Computed values

magnesium beryllium zinc sulfide (MgBe₂ZnS₄) [P4̄2m, No. 111], (001)-plane biaxial strain: -1% by DFT (PBEsol) -> lowest Γ-point phonon frequency excluding acoustic modes (imaginary reported as negative) 112.4 cm^-1
RhCuAl4 [P4/mcc] by hybrid DFT (HSE06) -> lowest Γ-point phonon frequency excluding acoustic modes (imaginary reported as negative) 84.11 cm^-1